First-principles data

Crystal; Space group; Functional; Permittivity at 633 nm (ε1); Permittivity at 633 nm (ε2)
CuIn4; I4/mmm; r2SCAN; -33; 22
tetragonal Sc5Pd2As; I4/mcm; r2SCAN; -4.1; 12
Zr4AgAuC2; Amm2; r2SCAN; 1.7; 19
CaYRh4; F-43m; r2SCAN; -17; 20
HfTa3Cr8; P3m1; r2SCAN; 9.1; 39
orthorhombic La3Ag5Zn6; Immm; r2SCAN; -12; 17
rhombohedral dicalcium nitride; R-3m; r2SCAN+rVV10; 6.1; 1.4
hexagonal ScIr4B; P6/mmm; r2SCAN; -7.1; 29
LaMgRh2Si2; P-3m1; r2SCAN; 5.3; 14
RuPt6Zn; P4/mmm; r2SCAN; -13; 37
orthorhombic Y2PdGe3; Pmm2; r2SCAN; 1.3; 20
hexagonal Zr5Sn; P-62m; r2SCAN; -4.0; 30
monoclinic Ba2Pt6GeSi; C2/m; r2SCAN; 2.6; 22
cubic La2ZnSi; Fm-3m; r2SCAN; 2.1; 19
orthorhombic BaCuP2; Cmcm; r2SCAN; 3.1; 6.0
orthorhombic V3PN; Cmcm; r2SCAN; -8.1; 26